First-principles data

1. Zr2SnSb3 (zirconium tin antimonide) (#115): DFT (r2SCAN) modulus of elasticity in shear 42 GPa, Young's modulus E 109 GPa
2. BiIr2O7 (bismuth iridium oxide) (#14): r²SCAN+rVV10 total magnetic moment per atom 0.0 μB/atom
3. GeSi2N4 (#62): DFT (r2SCAN) enthalpy of formation -0.8 eV per atom
4. MgCoSb2 (P-3m1): r²SCAN+rVV10 crystal density 6.67 g/cm3, energy relative to competing phases 71 meV per atom, cohesive energy per atom 3.30 eV per atom, DOS at the Fermi level 0.33 per eV per atom
5. V3Mn4C5 (vanadium manganese carbide) (#164): DFT (r2SCAN) highest magnetic moment on any atom 2.41 μ_B, magnetic polarization J 0.00 T, magnitude of the spin polarisation P at the Fermi energy 0.00 %, energy by which FM order is favored over the best competing order -19 meV per magnetic atom
6. PtO(OH)2 (P212121): DFT (r2SCAN) enthalpy of formation -0.7 eV per atom
7. Ti2VCoZnSi (#59): DFT (r2SCAN) (remark: the magnetic order is undecided) highest magnetic moment on any atom 1.63 μ_B, magnetic polarization J 0.00 T, magnitude of the spin polarisation P at the Fermi energy 0.00 %, energy by which FM order is favored over the best competing order -8 meV per magnetic atom
8. BiAl3Te6 (P63/mcm): r²SCAN+rVV10 total magnetic moment per atom 0.0 μB/atom
9. ScGe2As4 (#164): r²SCAN+rVV10 cell volume per atom 24 A^3/atom
10. LaGaMoO6 (lanthanum gallium molybdenum oxide) (#11): DFT (r2SCAN) total magnetic moment per atom 0.0 μB/atom
11. Ti7Mn8Ga intermetallic (#221): DFT (PBEsol) enthalpy of formation -0.2 eV per atom
12. Ti15FeC16 (titanium iron carbide) (#229), double counting: fixed, bands: pbesol, kelvin: 600: PBEsol+DMFT at 600 K with a fixed double counting, paramagnetic paramagnetic DMFT band gap 0.0 eV, DMFT mass renormalization 1.83, DMFT Sommerfeld coefficient Cel/T per formula unit 70.7 mJ/(mol K²), maximum persistent local magnetic moment along one axis in the paramagnetic state (DMFT) 1.23 μ_B, largest DMFT instantaneous on-site magnetic moment (z component) 1.98 μ_B